Simulation summary

1. SiO2 on a 4H-SiC(11-20) substrate, O atom (bonded to 2 Si at 1.63 to 1.64 Å with an angle of 125°; 2.8 Å from the defect's centre; 0.6 Å into the amorphous SiO2 from the interface) at a C dangling bond (backed by three Si) with added F (charge 0; 0.2 Å into the 4H-SiC from the interface) in a stack: HSE06 ΔSCF (remark: atoms' shifts narrowly missed their lab check; one small model of the interface) O 1s core-level shift relative to the same atom in the defect-free structure -0.20 eV
2. reaction MoF2* + H* → MoF* + HF* on the Mo(110) surface: optB88-vdW//rev-vdW-DF2 (remark: the same calculation in rev-vdW-DF2 missed its lab check; a lower path, on which other bonds change too, may exist) transition-state energy relative to the separately adsorbed reactants 2.29 eV
3. intermediate in the aqueous oxidation of the Si-H bond of SiH(GeH3)F-H (a cluster model of SiGe) by peracetic acid, 3 further explicit waters, etchant at 1 mol/L, multistep oxidation; at this point: adduct: B3LYP-D4/C-PCM r(Si–H_leaving) 1.488 angstrom, interatomic distance between Si and O in the new bond 1.968 angstrom, angle of the new bond relative to the bond to the leaving group 79 degrees
4. AlHMe2 adsorbed on bare Rh(111), coverage 1.01 per nm², intact: r2SCAN+rVV10 (remark: at best metastable, as a reacted form is lower in r2SCAN+rVV10) shortest Al-Rh bond length between adsorbate and surface 2.45 angstrom, shortest C-Rh bond length between adsorbate and surface 2.15 angstrom, largest change in Al-C bond length on adsorption 0.338 angstrom, largest change in C-H bond length on adsorption 0.014 angstrom, largest change in Al-H bond length on adsorption -0.010 angstrom